DFT results

[r2SCAN] stishovite (SiO2) (P42/mnm), (110) surface, 14.8 Å film: E_surf = 1.46 J/m2; vs measured: SiO2 (phase not stated): mean surface energy 0.3 J/m²
[MACE-MPA-0 (machine-learned potential)] HfZrO4 (C2/m), (100) surface, 5.9 Å film (remark: doubtful: the cells may differ in a second way, such as a distortion that only some of them made, so their differences needn't come from the stated change): E_surf = 0.70 J/m2
[PET-OMAD-S (machine-learned potential)] (100) monoclinic tungsten diphosphide surface, 14.8 Å film: E_surf = 1.70 J/m2
[SevenNet-l3i5 (machine-learned potential)] (100) ordered Mg0.5Zn0.5F2 surface (Cmmm), 13.4 Å film: E_surf = 0.45 J/m2
[r2SCAN] (111) red copper oxide surface (Pn-3m), 4.9 Å film: E_surf = 0.97 J/m2
[LDA] (110) MoPt2-type Ni2V surface, 6.1 Å film (remark: doubtful: it includes the strain energy of another functional's geometry): E_surf = 2.96 J/m2
[r2SCAN] Ag (R-3m), (11-20) surface, 7.2 Å film: E_surf = 1.03 J/m2; vs measured: Ag (Fm-3m): mean surface energy 1.14 J/m² (crystal-vapour)
[PBEsol] (110) AlCuTi2 surface (Pmmm), 9.2 Å film: E_surf = 1.91 J/m2